Relaxed structures from a DFT study of the recoil ejection of F from the surface of a rearranged form of fluorinated rutile TiO2(110), with terminal F and bridging F

They can include metastable forms, forms that only their symmetry keeps from distorting, and reference structures, such as a clean host or a free molecule. Many lattices were held, and may come from another functional. Learned potentials proposed many of the starting structures, and made any amorphous part.

A slab (12 F, 12 H, 72 O and 36 Ti atoms), relaxed in r2SCAN with the first 54 atoms held:
132
Lattice="10.9719 0 0 3.3121 10.4601 0 0 0 26.4" pbc="T T F"
H 0.694 0.504 2
H 3.074 2.247 2
H 5.455 3.991 2
H 7.835 5.734 2
H 10.216 7.477 2
H 12.597 9.221 2
H 6.2 1.511 2.433
O 2.484 1.582 2.391
O 4.865 3.325 2.391
H 8.581 3.255 2.433
H 10.962 4.998 2.433
O 7.245 5.068 2.391
H 2.371 6.741 2.433
O 9.626 6.812 2.391
H 4.751 8.485 2.433
O 12.007 8.555 2.391
H 7.132 10.228 2.433
O 3.415 10.299 2.391
O 6.676 0.872 3.001
O 9.057 2.615 3.001
O 11.438 4.358 3.001
O 2.846 6.102 3.001
O 5.227 7.845 3.001
O 7.608 9.588 3.001
Ti 0 0 4.27
Ti 5.486 0 4.27
O 9.032 0.152 4.27
O 4.321 1.591 4.27
Ti 2.381 1.743 4.27
Ti 7.867 1.743 4.27
O 11.413 1.895 4.27
O 6.701 3.335 4.27
Ti 4.761 3.487 4.27
Ti 10.247 3.487 4.27
O 2.822 3.639 4.27
O 9.082 5.078 4.27
Ti 1.656 5.23 4.27
Ti 7.142 5.23 4.27
O 5.202 5.382 4.27
O 11.463 6.821 4.27
Ti 4.037 6.973 4.27
Ti 9.523 6.973 4.27
O 7.583 7.125 4.27
O 2.871 8.565 4.27
Ti 6.417 8.717 4.27
Ti 11.903 8.717 4.27
O 9.963 8.869 4.27
O 5.252 10.308 4.27
O 6.676 0.872 5.538
O 9.057 2.615 5.538
O 11.438 4.358 5.538
O 2.846 6.102 5.538
O 5.227 7.845 5.538
O 7.608 9.588 5.538
O 2.406 1.722 6.307
O 4.793 3.467 6.294
O 7.174 5.207 6.318
O 9.537 6.943 6.307
O 11.925 8.696 6.289
O 3.353 10.45 6.298
O 8.634 0.699 7.504
Ti 6.715 0.838 7.496
O 11.022 2.454 7.543
Ti 3.586 2.597 7.458
O 2.428 4.195 7.532
Ti 6.041 4.363 7.535
O 4.798 5.934 7.535
Ti 2.88 6.079 7.527
O 7.174 7.666 7.509
Ti 5.276 7.822 7.536
Ti 10.7 7.772 7.47
O 9.578 9.435 7.543
Ti 13.172 9.591 7.487
O 5.671 9.714 7.549
O 4.777 1.011 7.586
Ti 9.08 2.587 7.635
O 7.137 2.741 7.57
Ti 11.449 4.326 7.572
O 9.521 4.489 7.59
O 11.909 6.24 7.559
O 3.307 7.971 7.561
Ti 7.646 9.588 7.616
Ti 1.197 0.822 7.665
Ti 8.349 6.09 7.719
O 4.755 3.491 8.845
O 11.932 8.707 8.819
O 2.399 1.733 8.87
O 7.14 5.23 8.882
O 9.552 6.995 8.879
O 14.269 10.451 8.856
F 6.855 0.883 9.476
O 9.106 2.549 9.55
O 11.495 4.341 9.531
O 2.89 6.065 9.545
O 7.537 9.451 9.471
O 5.274 7.796 9.557
Ti 12.011 8.647 10.585
Ti 4.788 3.41 10.679
Ti 1.653 5.157 10.733
O 4.335 1.574 10.779
Ti 2.416 1.696 10.784
O 6.723 3.3 10.806
Ti 4.125 6.923 10.763
Ti 6.577 8.756 10.765
O 5.249 10.244 10.83
Ti 10.129 3.319 10.905
O 2.823 3.622 10.909
O 9.123 5.053 10.871
O 5.205 5.352 10.933
O 11.532 6.803 10.884
O 7.617 7.125 10.937
O 2.895 8.503 10.878
F 10.09 8.827 10.924
O 9 0.043 10.981
O 11.447 1.866 10.95
Ti 7.142 5.16 11.046
Ti 9.542 6.873 11.003
Ti 7.793 1.605 11.088
Ti 3.352 10.424 11.073
O 9.017 2.551 12.085
F 11.44 4.346 12.065
F 2.871 6.085 12.055
F 5.232 7.824 12.066
F 7.538 9.704 12.213
O 6.567 0.946 12.261
Ti 4.821 1.075 12.734
F 2.799 1.449 12.705
F 4.91 2.991 12.746
F 7.2 5.131 12.81
F 9.625 7.014 12.769
F 3.356 10.367 12.838
F 4.809 0.778 14.469
